DFT results

r2SCAN predicts that Pt2CuB in Imma has a ΔE_f of -0.07 eV per atom.

r2SCAN+rVV10 predicts that Hf2Ti3ZrN6 in P-3m1 has a ΔE_f of -1.98 eV per atom.

PBEsol gives MgCd3Se2Te2 in Cmm2 a ΔE_f of -0.60 eV per atom.

rev-vdW-DF2 gives Pt2Se3Te in P3m1 a ΔE_f of -0.33 eV per atom.

r2SCAN predicts that SrGaB2O6 in R-3 has a ΔE_f of -2.43 eV per atom.

r2SCAN predicts that Ba2MnH7 in Cm has a ΔE_f of -0.42 eV per atom.

SevenNet-l3i5 (machine-learned potential) gives CoAg3Zn4 in P4/mmm a ΔE_f of -0.07 eV per atom.

r2SCAN predicts that BaSrGe4As4 in P2/m (remark: doubtful: it includes the strain energy of another functional's geometry) has a ΔE_f of -0.45 eV per atom.

PBEsol predicts that Nb2CrMo3 in R-3m has a ΔE_f of 0.09 eV per atom.

mBEEF predicts that MgBe2ZnSe3S in Cm has a ΔE_f of -0.98 eV per atom.

LDA gives Bi2OS2 in C2/m (remark: doubtful: it includes the strain energy of another functional's geometry) a ΔE_f of -0.77 eV per atom.

r2SCAN predicts that Cd6Te5Se in Cm has a ΔE_f of -0.59 eV per atom.

PET-OMAD-S (machine-learned potential) predicts that ZrAuGa2 in P4/mmm has a ΔE_f of -0.58 eV per atom.

PET-OMAD-S (machine-learned potential) predicts that MoPtZn in P4mm has a ΔE_f of -0.22 eV per atom.

r2SCAN gives ZrTiAs2 in R-3m a ΔE_f of -1.12 eV per atom.

HSE06 predicts that Al4P3As in P3m1 has a ΔE_f of -0.70 eV per atom.

MS-PBEl predicts that IrCuGa4 in I422 has a ΔE_f of -0.26 eV per atom.

r2SCAN-L gives V4B2SnGe in P-6m2 a ΔE_f of -0.30 eV per atom.

HSE06+D3(BJ) predicts that Mo3SnS7Te in P3m1 has a ΔE_f of -0.69 eV per atom.

PET-OMAD-S (machine-learned potential) gives Zr3Pt4Sb4 in I-42m a ΔE_f of -0.87 eV per atom.

r2SCAN+rVV10 gives La2NbAsO8 in I-4m2 a ΔE_f of -3.00 eV per atom.

MS2 gives CsRbCaBrI3 in Imm2 (remark: doubtful: it includes the strain energy of another functional's geometry) a ΔE_f of -1.87 eV per atom.

r2SCAN predicts that RbPS3 in Immm has a ΔE_f of -0.84 eV per atom.

PET-MAD-S 1.6 (machine-learned potential) gives CaBeZnTe3 in P3m1 a ΔE_f of -0.78 eV per atom.

r2SCAN predicts that Ta2NbWC3 in R3m has a ΔE_f of -0.51 eV per atom.

SevenNet-0 (machine-learned potential) predicts that caesium hexafluoroosmate(V) in R-3 has a ΔE_f of -2.14 eV per atom.

SG4 gives Be2Hg4Se5Te in P3m1 a ΔE_f of -0.20 eV per atom.

rVV10 gives InGa3Sb4Se4 in Cm a ΔE_f of -0.32 eV per atom.

rSCAN predicts that Ba2CaPbTe4 in P2/m (remark: doubtful: it includes the strain energy of another functional's geometry) has a ΔE_f of -1.62 eV per atom.

PET-OMat-S (machine-learned potential) gives In4PAs2Sb in I-42m a ΔE_f of -0.19 eV per atom.

SevenNet-l3i5 (machine-learned potential) gives Zr6CN5 in P4/mmm a ΔE_f of -1.59 eV per atom.

r2SCAN+SOC gives MgZrAu2 in P63/mmc a ΔE_f of -0.64 eV per atom.